Simulation summary

Calculations on interstitial H near the pseudomorphic Al0.5Ga0.5N/GaN(0001) interface (Al0.5Ga0.5N on N-face GaN(000-1), interface 2, 5.1 Å deep in the GaN, 1 N neighbours for q = +1, 3 Ga for q = -1) with hybrid DFT (HSE06) (remark: one site in one model; one charge is only metastable; its depth differs with its charge; this method missed its lab check; includes rebonding) yield an ε_vert(0→+1) − E_VBM(GaN) of 0.02 eV, a structural relaxation energy after vertical charging, q = 0 to q = +1 of 3.82 eV and a total mass-weighted displacement, +1/0 of 7.4 amu^½ Å.

With hybrid DFT (HSE06), we obtain for a Ga vacancy near the interface of pseudomorphic Al0.25Ga0.75N on GaN(0001) (3.5 Å into the Al0.25Ga0.75N from interface 2, the N face, (000-1), of GaN against Al0.25Ga0.75N, at a site bonded to 4 N) (remark: one site in one model; the defect moves or rebonds away from this site; includes a wider rearrangement of the stack; this method missed its lab check) an ε_vert(+4→+3) − E_VBM(GaN) of 0.73 eV, a structural relaxation energy after vertical charging, q = +4 to q = +3 of 0.73 eV and a total mass-weighted displacement, +4/+3 of 2.0 amu^½ Å.